Simulation summary

Co₂Si₃(0001) (P3̄m1), 18.5 Å film | DFT-LDA | net magnetic moment μ 0.05 μ_B/atom
CoNi₆Ru₅ (Immm) | DFT (PBEsol) | net magnetic moment μ 0.13 μ_B/atom
ZnFe(101) (P4/mmm), 10.5 Å film | HISS (remark: doubtful: the cells may be in different spin or electronic states, so their differences needn't come from the stated change) | net magnetic moment μ 1.50 μ_B/atom
NiCo₂Fe₃(112̄0) (P3m1), 3.7 Å film | HISS (remark: not the ground state) | net magnetic moment μ 2.33 μ_B/atom
AlMnSi(001) (P4/nmm), 5.7 Å film | HSE06 hybrid DFT (remark: doubtful) | net magnetic moment μ 1.27 μ_B/atom
PtIrSnO₆ (Cm) | r2SCAN+rVV10 | net magnetic moment μ 0.11 μ_B/atom
Ni₆CoHf₂(001) (C2/m), 11.9 Å film | optPBE-vdW | net magnetic moment μ 0.15 μ_B/atom
manganese gallate(110) (C2/m), 5.7 Å film | DFT-LDA (remark: not the ground state) | net magnetic moment μ 0.71 μ_B/atom
AuNi(001) (P4/nmm), 13.9 Å film | r2SCAN+rVV10 | net magnetic moment μ 0.35 μ_B/atom
IrMnLiO₆ (P312) | r2SCAN meta-GGA (remark: doubtful: a reported test of magnetic order or of stability may not show what is said of it) | net magnetic moment μ 0.11 μ_B/atom
Np2AsP (P4/mmm) | AM05 | net magnetic moment μ 1.90 μ_B/atom
In₃AlGa₄Mn₄ (Imm2) | DFT (PBEsol) (remark: not the ground state) | net magnetic moment μ 0.51 μ_B/atom